Task: estimate the vdW-DF-cx result for V3Mn3Ga2N2 [P-4m2].
Answer: magnetization M 0.37 μB/atom